DFT results

When V_O near the a-Al<sub>2</sub>O<sub>3</sub>/a-InGa<sub>3</sub>Zn<sub>2</sub>O<sub>8</sub> interface (6.7 Å into the amorphous InGa3Zn2O8 from interface 2, total charge +1, reaction: H in the O vacancy → the vacancy + H on a nearby anion) is calculated with r²SCAN + harmonic transition-state theory (remark: one path at one site in one model; an end point may not be fully relaxed; more than one step, with one saddle converged; only H's modes are counted; no tunnelling; not checked against measurements), the KIE (k<sub>H</sub>/k<sub>D</sub>) of the forward reaction at 125 °C is 1.7 and the KIE (k<sub>H</sub>/k<sub>D</sub>) of the forward reaction at 400 °C is 1.5.
We ran r²SCAN + harmonic transition-state theory on an O vacancy near the interface of SiO2 on Si(001) (model 2) (1.4 Å into the Si from interface 1, total charge 0, reaction: Si-Si + H2 → Si-H + H-Si) (remark: one path at one site in one model; may include a change elsewhere in the stack; the reactants have a lower arrangement; only H's modes are counted; no tunnelling; not checked against measurements) and found that its KIE (k<sub>H</sub>/k<sub>D</sub>) of the forward reaction at 125 °C is 2.9 and its KIE (k<sub>H</sub>/k<sub>D</sub>) of the forward reaction at 400 °C is 2.4.
When an O vacancy near the interface of HfO<sub>2</sub>/SiO<sub>2</sub> on the Si(001) substrate (0.3 Å into the Si from interface 1, the upper (001) face of Si against SiO2, total charge 0, reaction: Si-Si + H2O → Si-OH + H-Si) is calculated with r²SCAN + harmonic transition-state theory (remark: one path at one site in one model; only H's modes are counted; no tunnelling; not checked against measurements), the KIE (k<sub>H</sub>/k<sub>D</sub>) of the forward reaction at 125 °C is 4.3, the KIE (k<sub>H</sub>/k<sub>D</sub>) of the forward reaction at 400 °C is 2.4, the H/D KIE for the reverse step at 125 °C is 1.9 and the H/D KIE for the reverse step at 400 °C is 1.6.
When a dangling bond on an N atom bonded to three Ga, near SiO2/polar-GaN interfaces (0.8 Å into the GaN from interface 2, the N face, (000-1), of GaN against SiO2, total charge 0, reaction: N-H → bare N + H on a nearby anion) is calculated with r²SCAN + harmonic transition-state theory (remark: one path at one site in one model; only H's modes are counted, with one too many at the saddle; no tunnelling; not checked against measurements), the KIE (k<sub>H</sub>/k<sub>D</sub>) of the forward reaction at 125 °C is 2.8 and the KIE (k<sub>H</sub>/k<sub>D</sub>) of the forward reaction at 400 °C is 1.7.
When V_O near the a-HfO<sub>2</sub>/a-SiO<sub>2</sub> interface (5.4 Å into the amorphous SiO2 from interface 1, total charge 0, reaction: Si-Si + H2 → Si-H + H-Si) is calculated with r²SCAN + harmonic transition-state theory (remark: one path at one site in one model; only H's modes are counted; no tunnelling; not checked against measurements), the KIE (k<sub>H</sub>/k<sub>D</sub>) of the forward reaction at 125 °C is 1.4 and the KIE (k<sub>H</sub>/k<sub>D</sub>) of the forward reaction at 400 °C is 1.7.
When a normal In-O bond near the amorphous SiO<sub>2</sub>/amorphous InGaZnO<sub>4</sub> interface (model 2) (0.2 Å into the amorphous SiO2 from interface 2, total charge 0, reaction: In-O + H2O → In-OH + H-O) is calculated with r²SCAN + harmonic transition-state theory (remark: one path at one site in one model; the bonds that change differ from those named; the reactants have a lower arrangement; only H's modes are counted, with one too many at the saddle; no tunnelling; not checked against measurements), the KIE (k<sub>H</sub>/k<sub>D</sub>) of the forward reaction at 125 °C is 1.1 and the KIE (k<sub>H</sub>/k<sub>D</sub>) of the forward reaction at 400 °C is 1.1.
We ran r²SCAN + harmonic transition-state theory on V_O near the a-Al<sub>2</sub>O<sub>3</sub>/a-In<sub>3</sub>GaZn<sub>2</sub>O<sub>8</sub> interface (2.2 Å into the amorphous Al2O3 from interface 1, total charge +2, reaction: H in the O vacancy + H on a nearby anion → the vacancy + H2) (remark: one path at one site in one model; the reactants have a lower arrangement; only H's modes are counted, with one too many at the saddle; no tunnelling; not checked against measurements) and found that its KIE (k<sub>H</sub>/k<sub>D</sub>) of the forward reaction at 125 °C is 1.9 and its KIE (k<sub>H</sub>/k<sub>D</sub>) of the forward reaction at 400 °C is 1.4.
We ran r²SCAN + harmonic transition-state theory on V_O near the a-HfO<sub>2</sub>/a-In<sub>3</sub>GaZn<sub>2</sub>O<sub>8</sub> interface (2.9 Å into the amorphous In3GaZn2O8 from interface 1, total charge +1, reaction: H in the O vacancy → the vacancy + H on a nearby anion) (remark: one path at one site in one model; only H's modes are counted; no tunnelling; not checked against measurements) and found that its KIE (k<sub>H</sub>/k<sub>D</sub>) of the forward reaction at 125 °C is 1.7 and its KIE (k<sub>H</sub>/k<sub>D</sub>) of the forward reaction at 400 °C is 1.5.